Q: What does optB88-vdW//rev-vdW-DF2 give for dissociation of adsorbed SiCl2I2 into SiCl2I* and I* on Si-terminated t-MoSi2(112) (tetragonal) (remark: the same calculation in rev-vdW-DF2 missed its lab check)?
A: The energy of the activated complex relative to the reactant in the gas phase is -0.95 eV.

Q: What does r2SCAN+rVV10//rev-vdW-DF2 give for the dissociation of adsorbed SiHCl3 to adsorbed SiHCl2 and Cl on Sc/Si-terminated ScSi(010) (unit cell with c < a < b) (remark: the same calculation in rev-vdW-DF2 missed its lab check; it probably has a faster way to split; an earlier saddle may be higher; a reactant or product has no intact minimum)?
A: The energy of the activated complex relative to the reactant in the gas phase is -3.14 eV.

Q: What does rev-vdW-DF2 give for the loss of one Cl atom from adsorbed MoCl4 to the Mo(110) surface, leaving MoCl3* and Cl*, at a NH precoverage of 7.1 per nm² (1.12 nm² cell) (remark: this method missed its lab check on clean surfaces' barriers; the layer has a lower arrangement that the search missed; the barrier may be far too high, as the path may not begin at the reactant's lowest pose; the layer rearranges into a higher form than its reference, and a lower one may exist; the search may have missed a lower arrangement of the layer)?
A: The energy of the activated complex relative to the reactant in the gas phase is -4.51 eV and the ΔE_a,app (covered − clean), with gas-phase reference states is 1.06 eV.

Task: estimate the rev-vdW-DF2 result for N2H4* dissociation to 2 NH2* on Rh(111) pre-covered with 6.0 Cl atoms/nm² (1.01 nm² cell) (remark: this method missed its lab check on clean surfaces' barriers; the barrier may be too low, as DFT didn't follow the whole path; any barrier to entering the layer is left out).
Answer: energy of the activated complex relative to the reactant in the gas phase -0.96 eV

Q: What does rev-vdW-DF2 give for the reaction Ru(EtCp)(dmpd)* → Ru(EtCp)* + dmpd* on Ru(0001) precovered with 0.6 dmpd per nm² (1.59 nm² cell, dmpd: 2,4-dimethylpentadienyl) (remark: this method missed its lab check on clean surfaces' barriers; the path may rise further; any barrier to entering the layer is left out; only an estimate, as no saddle converged; further bonds break past the saddle)?
A: The energy of the activated complex relative to the reactant in the gas phase is -0.31 eV.

Q: What does RPBE//rev-vdW-DF2 give for the reaction Ir(MeCp)(chd)* → Ir(cyclo[CH2CHCHCHCHCH])(MeCp)* + H* on Ir(111) precovered with 5.6 NH per nm² (1.61 nm² cell, chd: 1,3-cyclohexadiene) (remark: the layer has a lower arrangement that the search missed; the search may have missed a lower arrangement of the layer)?
A: The energy of the activated complex relative to the reactant in the gas phase is 1.96 eV.

Task: estimate the r2SCAN+rVV10//rev-vdW-DF2 result for dissociation of adsorbed SiI2 into SiI* and I* on Si-terminated t-WSi2(112) (tetragonal) (remark: the same calculation in rev-vdW-DF2 missed its lab check; the saddle is mainly another motion than the bond's breaking).
Answer: energy of the activated complex relative to the reactant in the gas phase -2.74 eV

Task: estimate the RPBE//rev-vdW-DF2 result for the reaction SiH3Cl* → SiH3* + Cl* on Co/Si-terminated CoSi2(110) (remark: it probably has a faster way to split).
Answer: energy of the activated complex relative to the reactant in the gas phase 0.81 eV

Task: estimate the RPBE//rev-vdW-DF2 result for CH3F(ads) → CH3(ads) + F(ads) on Si-terminated NbSi2(10-12) (remark: a structure isn't fully relaxed).
Answer: energy of the activated complex relative to the reactant in the gas phase 0.95 eV

Q: What does rev-vdW-DF2 give for H abstraction from adsorbed SiH3OC(CH3)(CHC(CH3)(O)), giving SiH2OC(CH3)(CHC(CH3)(O))* + H*, on Co(0001) (remark: this method missed its lab check; the path may rise further; it probably has a faster way to split; only an estimate, as no saddle converged; further bonds break past the saddle)?
A: The energy of the activated complex relative to the reactant in the gas phase is -0.64 eV.

Task: estimate the RPBE//rev-vdW-DF2 result for breakdown of CoH(PF3)4 already adsorbed on Al/Co-terminated CoAl(110) into CoH(PF3)3* and PF3* (remark: only an estimate, as no saddle converged; a reactant or product has no intact minimum; further bonds break past the saddle).
Answer: energy of the activated complex relative to the reactant in the gas phase 2.34 eV

Q: What does r2SCAN+rVV10//rev-vdW-DF2 give for hydrogen transfer to the surface (AlH(CH3)2* → Al(CH3)2* + H*) on θ-CuAl2(001) with Al termination and an initial Cu adatom density of 21.9 nm⁻² (1.46 nm² cell) (remark: the same calculation in rev-vdW-DF2 missed its lab check on clean surfaces' barriers; the layer has a lower arrangement that the search missed; the barrier may be too high, as the path starts above the reactants' lowest state; the surface itself rearranges; counts from the reactant's rearranged layer; the layer is metastable; the top lies below the separated reactants or products)?
A: The energy of the activated complex relative to the reactant in the gas phase is -2.92 eV and the ΔE_a,app (covered − clean), with gas-phase reference states is -1.82 eV.

Task: estimate the RPBE//rev-vdW-DF2 result for *SiBr4 → *SiBr3 + *Br on C54-TiSi2(111) (Si-terminated).
Answer: energy of the activated complex relative to the reactant in the gas phase 0.88 eV

Q: What does RPBE//rev-vdW-DF2 give for cyclo[CH2CH2CH2CH2CH2]_ads → cyclo[CH2CH2CH2CH2CH]_ads + H_ads at the Al/Ni-terminated NiAl(110) surface?
A: The energy of the activated complex relative to the reactant in the gas phase is 1.88 eV.